Calculated properties

r2SCAN+rVV10 run on hexagonal CaCuSb in P63/mmc finished: formation energy = -0.8 eV per atom
HSE06 run on double perovskite Sr2CuTeO6 finished: formation energy = -1.9 eV per atom
r2SCAN run on monoclinic Pd7Se2 in P21/c finished: formation energy = -0.2 eV per atom
r2SCAN+U run on rhombohedral GdCuO2 in R-3m finished: formation energy = -2.6 eV per atom
r2SCAN run on monoclinic Y5Ru2O12 in C2/m finished: formation energy = -3.0 eV per atom
r2SCAN run on rhombohedral NiRh4Si2 in R-3m finished: formation energy = -0.6 eV per atom
HSE06 run on perovskite CaCrO3 finished: formation energy = -2.4 eV per atom
r2SCAN run on tetragonal Zn3MnS4 in P-4m2 finished: formation energy = -1.0 eV per atom
r2SCAN run on orthorhombic Ho3Fe4Ge4 in Immm finished: formation energy = -0.5 eV per atom
r2SCAN+rVV10 run on Na3Au3As2 in R-3m finished: formation energy = -0.4 eV per atom
r2SCAN run on monoclinic Mg2SnGeN4 in Pc finished: formation energy = -0.6 eV per atom
r2SCAN run on ScMn6Si6 in P6/mmm finished: formation energy = -0.4 eV per atom
r2SCAN run on Cs3FeO3 in P21/c finished: formation energy = -1.6 eV per atom
r2SCAN run on gamma′-Fe4N in Pm-3m finished: formation energy = -0.1 eV per atom [expt.: formation enthalpy -10.5 kJ/mol (298 K)]
r2SCAN run on rhombohedral YZrN2 in R-3m finished: formation energy = -2.0 eV per atom
r2SCAN run on tetragonal KLiZnS2 in I-4m2 finished: formation energy = -1.3 eV per atom